With B3LYP, we obtain for inverse spinel CuFe2O4 in Imma a lattice constant a of 5.833 Å, a lattice constant b of 5.797 Å and a lattice constant c of 8.970 Å.